When C4H8ClLiO2 [P212121] is calculated with r2SCAN+rVV10, the mean Li on-site force constant is 65 N/m, the mean H on-site force constant is 229 N/m, the mean C on-site force constant is 820 N/m, the mean O on-site force constant is 446 N/m and the mean Cl on-site force constant is 45 N/m.
We ran r2SCAN on AgRhSnS4 [Imma] and found that its mean Ag on-site force constant is 56 N/m, its mean Rh on-site force constant is 271 N/m, its mean Sn on-site force constant is 178 N/m and its mean S on-site force constant is 157 N/m.
We ran r2SCAN+U on monoclinic TiCoY₂O₆ [P2₁/c, no. 14] and found that its mean Y on-site force constant is 215 N/m, its mean Co on-site force constant is 181 N/m, its mean Ti on-site force constant is 350 N/m and its mean O on-site force constant is 183 N/m.
We ran r2SCAN+rVV10 on monoclinic CeSe₂S [P2₁/m, no. 11] and found that its mean Ce on-site force constant is 161 N/m, its mean Se on-site force constant is 110 N/m and its mean S on-site force constant is 94 N/m.
When corundum (Al₂O₃) is calculated with r2SCAN, the mean Al on-site force constant is 346 N/m and the mean O on-site force constant is 304 N/m.
We ran r2SCAN on In7RhGeO8 [F-43m] and found that its mean In on-site force constant is 174 N/m, its mean Rh on-site force constant is 339 N/m, its mean Ge on-site force constant is 509 N/m and its mean O on-site force constant is 175 N/m.
We ran r2SCAN+U on orthorhombic Fe₂Ca₂O₇ [Imma, no. 74] and found that its mean Ca on-site force constant is 122 N/m, its mean Fe on-site force constant is 352 N/m and its mean O on-site force constant is 167 N/m.
We ran r2SCAN on double perovskite IrMgNd₂O₆ and found that its mean Nd on-site force constant is 192 N/m, its mean Mg on-site force constant is 183 N/m, its mean Ir on-site force constant is 621 N/m and its mean O on-site force constant is 188 N/m.